When the reaction Ni(iPr-dad)* → Ni(CH3CH(CH3)NCHCHNC(CH3)CH3)* + H* on Ni/Si-terminated NiSi(111) (iPr-dad: 1,4-diisopropyl-1,4-diazabutadiene) is calculated with rev-vdW-DF2 (remark: the barrier may be far too high, as the path may not begin at the reactant's lowest pose), the C-H bond length in the transition state (breaking bond) is 1.56 angstrom, the magnitude of the imaginary frequency at the transition state in the rigid-slab approximation is 612 cm^-1, the q_ads(TS), net Bader charge is -1.49 e and the ZPE correction to E_a,fwd is -0.19 eV. When conversion of the ring species cyclo[CCCH₂CH₂CCCH₂CH]* to cyclo[CCCH₂CHCCCHCH₂]* with release of H* onto Ir(211) is calculated with rev-vdW-DF2, the C-H bond length in the transition state (breaking bond) is 1.57 angstrom, the magnitude of the imaginary frequency at the transition state in the rigid-slab approximation is 786 cm^-1, the q_ads(TS), net Bader charge is -0.65 e and the ZPE correction to E_a,fwd is -0.15 eV. When the reaction cyclo[C(CH2CH3)CH2CHCHCHCH]* → PhEt* + H* on Ru(10-11) (PhEt: ethylbenzene) is calculated with rev-vdW-DF2, the C-H bond length in the transition state (breaking bond) is 1.42 angstrom, the magnitude of the imaginary frequency at the transition state in the rigid-slab approximation is 710 cm^-1, the q_ads(TS), net Bader charge is -0.50 e and the ZPE correction to E_a,fwd is -0.10 eV. When cleavage of hydrogen from surface-bound CH₂C, with CHC and H both staying adsorbed, on Al₃Ti(110) terminated by aluminum is calculated with rev-vdW-DF2, the C-H bond length in the transition state (breaking bond) is 1.82 angstrom, the magnitude of the imaginary frequency at the transition state in the rigid-slab approximation is 772 cm^-1, the q_ads(TS), net Bader charge is -2.75 e and the ZPE correction to E_a,fwd is -0.18 eV. We ran rev-vdW-DF2 on the elementary step CH₃C(CH₂)CH₂* → CH₃C(CH)CH₂* + H* at the Al/Ir-terminated (110) surface of IrAl and found that its C-H bond length in the transition state (breaking bond) is 1.48 angstrom, its magnitude of the imaginary frequency at the transition state in the rigid-slab approximation is 747 cm^-1, its q_ads(TS), net Bader charge is -0.45 e and its ZPE correction to E_a,fwd is -0.15 eV. When dissociation of adsorbed CH₃CH(CH₂)NC(CH₃)NCH(CH₃)CH₃ into CH₃CH(CH₃)NC(CH₃)NC(CH₂)CH₃* and H* on Al-terminated θ-CuAl₂(001) is calculated with rev-vdW-DF2, the C-H bond length in the transition state (breaking bond) is 1.80 angstrom, the magnitude of the imaginary frequency at the transition state in the rigid-slab approximation is 311 cm^-1, the q_ads(TS), net Bader charge is -1.96 e and the ZPE correction to E_a,fwd is -0.18 eV. We ran rev-vdW-DF2 on the loss of one H atom from adsorbed CH₃C(O)NCH to the Rh(111) surface, leaving CH₃C(O)NC* and H* (remark: the saddle has no imaginary mode on a rigid slab) and found that its C-H bond length in the transition state (breaking bond) is 1.35 angstrom, its q_ads(TS), net Bader charge is -0.50 e and its ZPE correction to E_a,fwd is -0.13 eV. We ran rev-vdW-DF2 on the loss of one H atom from adsorbed CH₃CH(CH₃)NC(CH₃)NC(CH₂)CH₃ to the Cu(111) surface, leaving CH₃CH(CH₂)NC(CH₃)NC(CH₂)CH₃* and H* and found that its C-H bond length in the transition state (breaking bond) is 1.79 angstrom, its magnitude of the imaginary frequency at the transition state in the rigid-slab approximation is 814 cm^-1, its q_ads(TS), net Bader charge is -0.68 e and its ZPE correction to E_a,fwd is -0.20 eV. When the surface step CH₃NCH₂* + O* → CH₃NCH* + OH* on the (111) face of molybdenum is calculated with rev-vdW-DF2, the C-H bond length in the transition state (breaking bond) is 1.48 angstrom, the H-O bond length in the transition state (forming bond) is 1.26 angstrom, the magnitude of the imaginary frequency at the transition state in the rigid-slab approximation is 1519 cm^-1, the q_ads(TS), net Bader charge is -1.64 e and the ZPE correction to E_a,fwd is -0.14 eV. When the surface step CH₃CC* + O* → CH₂CC* + OH* on the (0001) face of cobalt is calculated with rev-vdW-DF2, the C-H bond length in the transition state (breaking bond) is 1.48 angstrom, the H-O bond length in the transition state (forming bond) is 1.17 angstrom, the magnitude of the imaginary frequency at the transition state in the rigid-slab approximation is 1305 cm^-1, the q_ads(TS), net Bader charge is -1.40 e and the ZPE correction to E_a,fwd is -0.16 eV. When the reaction Co(Cp)* → Co(cyclo[CCHCHCHCH])* + H* on Si-terminated CoSi2(111) is calculated with rev-vdW-DF2, the C-H bond length in the transition state (breaking bond) is 1.62 angstrom, the magnitude of the imaginary frequency at the transition state in the rigid-slab approximation is 1483 cm^-1, the q_ads(TS), net Bader charge is -0.34 e and the ZPE correction to E_a,fwd is -0.19 eV. We ran rev-vdW-DF2 on the reaction cyclo[C(CH3)CH2CH2CHCH]* → MeCpH* + H* on Pt(111) (MeCpH: 1-methylcyclopentadiene) and found that its C-H bond length in the transition state (breaking bond) is 1.39 angstrom, its magnitude of the imaginary frequency at the transition state in the rigid-slab approximation is 784 cm^-1, its q_ads(TS), net Bader charge is 0.21 e and its ZPE correction to E_a,fwd is -0.17 eV. When the reaction CH3CH(C)CH3* → CH3C(C)CH3* + H* on Al/Ni-terminated NiAl(110) is calculated with rev-vdW-DF2, the C-H bond length in the transition state (breaking bond) is 1.68 angstrom, the magnitude of the imaginary frequency at the transition state in the rigid-slab approximation is 839 cm^-1, the q_ads(TS), net Bader charge is -1.32 e and the ZPE correction to E_a,fwd is -0.17 eV. We ran rev-vdW-DF2 on the TaN(10-11) surface reaction CH₂CCH* → CHCCH* + H* (ε phase, N-terminated slab) and found that its C-H bond length in the transition state (breaking bond) is 1.61 angstrom, its magnitude of the imaginary frequency at the transition state in the rigid-slab approximation is 1036 cm^-1, its q_ads(TS), net Bader charge is -1.71 e and its ZPE correction to E_a,fwd is -0.19 eV. When scission of chemisorbed CH₂C(CH)CH₂ into adsorbed CH₂C(CH)CH and adsorbed H on CsCl-type RuSi(110) with Ru/Si termination is calculated with rev-vdW-DF2, the C-H bond length in the transition state (breaking bond) is 1.67 angstrom, the magnitude of the imaginary frequency at the transition state in the rigid-slab approximation is 826 cm^-1, the q_ads(TS), net Bader charge is -1.71 e and the ZPE correction to E_a,fwd is -0.14 eV. When the reaction cyclo[CH2CH2CH2CH2CH]* → cyclo[CH2CH2CH2CHCH]* + H* on Si-terminated C54-TiSi2(111) is calculated with rev-vdW-DF2, the C-H bond length in the transition state (breaking bond) is 1.80 angstrom, the magnitude of the imaginary frequency at the transition state in the rigid-slab approximation is 792 cm^-1, the q_ads(TS), net Bader charge is -0.61 e and the ZPE correction to E_a,fwd is -0.20 eV. When cleavage of acac* into CH₃C(O)CHC(CH₂)O* and H* on Co/Si-terminated CoSi(100) (acac: acetylacetonate) is calculated with rev-vdW-DF2, the C-H bond length in the transition state (breaking bond) is 1.59 angstrom, the magnitude of the imaginary frequency at the transition state in the rigid-slab approximation is 868 cm^-1, the q_ads(TS), net Bader charge is -1.61 e and the ZPE correction to E_a,fwd is -0.11 eV. When the elementary step CH₃NC(CH₂)NCH₃* → CH₃NC(CH₂)NCH₂* + H* on the Si-terminated (011) surface of MnP-type RhSi (axes b < a < c) is calculated with rev-vdW-DF2, the C-H bond length in the transition state (breaking bond) is 1.74 angstrom, the magnitude of the imaginary frequency at the transition state in the rigid-slab approximation is 394 cm^-1, the q_ads(TS), net Bader charge is -1.13 e and the ZPE correction to E_a,fwd is -0.17 eV.